Calculated properties

Within PET-OMAD-S (machine-learned potential), the (0001) Zn₂Al₃ surface [P3̄m1] (film thickness 11.5 Å) is found to have a specific surface energy of 0.8 J/m².
the (100) ZnIn₂SnSb₄ surface [I4̄2m] (film thickness 6.4 Å) was studied in r2SCAN, where its specific surface energy equals 0.6 J/m².